DFT results

compound & symmetry & system & method & result \\
\hline
Re$_{2}$IrRhCu$_{2}$S$_{8}$ & I$\bar{4}$ & - & HSE06 hybrid DFT & formation energy -0.61 eV per atom \\
CoCr$_{2}$Sc & F$\bar{4}$3m & - & r2SCAN meta-GGA & formation energy 0.09 eV per atom \\
BaMoO3F2 & P-1 & (110) surface & r2SCAN meta-GGA & surface energy σ 0.30 J/m² \\
Ba2BeP2 & Ibam & - & r2SCAN meta-GGA & total magnetic moment per atom 0.00 Bohr magnetons per atom \\